DFT results

formula; space group; system; theory; closest separation of the Ga atom pair [Å]
Sr8GaHg7; I4/mmm; closely spaced impurity pair; r2SCAN meta-GGA; 4.006